Calculated properties

InSbGeTe4 [R3m], sheet, 1 layer thick
functional: rev-vdW-DF2
E_form: -0.11 eV atom⁻¹